amorphous SiO2 with 2.1 OSiMe3 and 2.1 OH per nm², recoil ejection of Si(OH)2 from the surface, kick along the outward normal to the group Si(OH)2 as a whole, which has 2 Si-O bonds to the surface and whose Si lies 4.83 Å below the highest atom, 1.45 nm² cell at 0 K, one trajectory after a recoil of 17.43 eV, the departing fragment being the kicked atoms with any ligands that hung on them, less any that have broken away | r2SCAN molecular dynamics (remark: may be off, as the trajectory didn't conserve energy well; a learned potential made the glass) | vertical rise of the escaping fragment at 7.37 fs: 0.53 Å | vertical rise of the escaping fragment at 14.98 fs: 1.02 Å | vertical rise of the escaping fragment at 24.79 fs: 1.55 Å | vertical rise of the escaping fragment at 35.83 fs: 2.02 Å | vertical rise of the escaping fragment at 49.29 fs: 2.52 Å | vertical rise of the escaping fragment at 65.87 fs: 3.01 Å
fluorinated monoclinic ZrO2(-111), with 18.0 F per nm², recoil ejection of ZrF from the surface, kick along the outward normal to the group ZrF as a whole, which has 3 Zr-O and 4 Zr-F bonds to the surface and whose Zr lies 1.80 Å below the highest atom, 1.33 nm² cell at 0 K, one trajectory after a recoil of 15.45 eV, the departing fragment being the kicked atoms with any ligands that hung on them, less any that have broken away | r2SCAN molecular dynamics | vertical rise of the escaping fragment at 98.34 fs: 3.53 Å | vertical rise of the escaping fragment at 119.46 fs: 4.02 Å | vertical rise of the escaping fragment at 143.12 fs: 4.55 Å | vertical rise of the escaping fragment at 166.72 fs: 5.01 Å | vertical rise of the escaping fragment at 194.8 fs: 5.54 Å
reconstructed clean m-HfO<sub>2</sub>(001) surface, subsequently with S substituted for O at 0.9 nm⁻², recoil ejection of HfS from the surface, 21.61 eV recoil along the outward surface normal applied to HfS as a unit, bridging ligands included, 5 Hf-O and 2 S-Hf surface bonds, Hf 0.88 Å beneath the topmost atom, 1.06 nm² supercell, T = 0 K, single MD trajectory, fragment taken as the kicked atoms with any ligands carried along, less any that detached | r2SCAN molecular dynamics | vertical rise of the escaping fragment at 13.28 fs: 0.58 Å | vertical rise of the escaping fragment at 24.08 fs: 1.02 Å | vertical rise of the escaping fragment at 37.79 fs: 1.53 Å | vertical rise of the escaping fragment at 52.39 fs: 2.03 Å | vertical rise of the escaping fragment at 68.07 fs: 2.51 Å | vertical rise of the escaping fragment at 88.67 fs: 3.02 Å